Simulation summary

According to ωB97M-V//PBE0-D3(BJ), the gas-phase reaction Al(C2H5)2(dmap) → Al(CH3NCH2CH(CH3)O)(C2H5)2 + CH3 (dmap: 1-dimethylamino-2-propoxide) (remark: not checked against measurements) has a heat of reaction, ΔH, at 298 K of 328.0 kJ mol⁻¹. At the ωB97M(2)//PBE0-D3(BJ) level, the gas-phase reaction Ru(C2H5)Cp(CO)2 → Ru(C2H5)Cp(CO) + CO (remark: the same calculation in ωB97M-V missed its lab check) shows a heat of reaction, ΔH, at 298 K of 143.9 kJ mol⁻¹. At the CCSD(T)//PBE0-D3(BJ) level, the gas-phase reaction Hf(NHMe)(NMe2)3 → HfH(NMe2)3 + HN=CH2 (remark: not checked against measurements) shows a ΔrH(298 K) of 195.9 kJ mol⁻¹. According to RPBE//PBE0-D3(BJ), the gas-phase reaction Al(CH3CH2CH2CH2)(CH3)2 → Al(C2H5)(CH3)2 + C2H4 (remark: not checked against measurements) has a heat of reaction, ΔH, at 298 K of 64.2 kJ mol⁻¹. According to r²SCAN+rVV10//PBE0-D3(BJ), the gas-phase reaction cyclo[C(CH3)(SiH3)CHCHCHCH] → cyclo[C(CH2)CHCHCHCH] + SiH4 (remark: not checked against measurements) has a heat of reaction, ΔH, at 298 K of 116.2 kJ mol⁻¹. According to PBE0-D3(BJ), the gas-phase reaction Sn(iPr)(NMe2)3 + HF → Sn(iPr)F(NMe2)2 + HNMe2 (remark: not checked against measurements) has a ΔrH(298 K) of -68.5 kJ mol⁻¹ and an entropy of reaction at 298 K and 1 bar of 44 J/(mol K). At the r²SCAN-D4//PBE0-D3(BJ) level, the gas-phase reaction AlH2I → AlHI + H (remark: not checked against measurements) shows a heat of reaction, ΔH, at 298 K of 326.8 kJ mol⁻¹. According to PBE0-D3(BJ), the gas-phase reaction ZnEt2 + HF → ZnEtF + C2H6 (remark: not checked against measurements) has a ΔrH(298 K) of -112.3 kJ mol⁻¹ and an entropy of reaction at 298 K and 1 bar of -2 J/(mol K).